Computed values

Within r2SCAN+rVV10, PtIn2Bi2Se2 [C2/m, no. 12] is found to have a V/N of 26.5 Å^3/atom.

Within DFT-r2SCAN, Na3Li2RuO6 [C2/m, no. 12] is found to have a theoretical bandgap of 0.00 eV.

Within DFT-r2SCAN, Cs3NaPb2F9 [P-3m1, no. 164] is found to have a number of electrons in occupied 2p states per F atom of 5.7 and a normalized first moment of the occupied F 2p projected density of states about EF of -3.44 eV.

Within DFT-r2SCAN, NiCu5Zn2 [P4/mmm, no. 123] is found to have a number of electrons in occupied 3d states per Ni atom of 9.0, a normalized first moment of the occupied Ni 3d projected density of states about EF of -1.53 eV, a number of electrons in occupied 3d states per Cu atom of 9.8, a normalized first moment of the occupied Cu 3d projected density of states about EF of -3.24 eV, a number of electrons in occupied 3d states per Zn atom of 10 and a normalized first moment of the occupied Zn 3d projected density of states about EF of -7.67 eV.

Within DFT-r2SCAN, Pt3Zn5 [Cmmm, no. 65] is found to have a formation energy per atom of -0.52 eV/atom.

CsRb2Ge2Br7 [C2/m] was studied in r2SCAN+rVV10, where its theoretical minimum direct band gap equals 1.25 eV.

AgSb [Cmcm, no. 63] was studied in r2SCAN+rVV10, where its ε2^inter(0.5 eV) equals 96, its ε2^inter(0.75 eV) equals 46, its ε2^inter(1 eV) equals 32, its ε2^inter(1.25 eV) equals 23, its ε2^inter(1.5 eV) equals 17 and its ε2^inter(2 eV) equals 17.

Within DFT-r2SCAN, NbVIrPt [Pmmm, no. 47] is found to have an average Bader charge of Nb of 1.30 e, an average Bader charge of V of 1.10 e, an average Bader charge of Ir of -1.15 e and an average Bader charge of Pt of -1.26 e.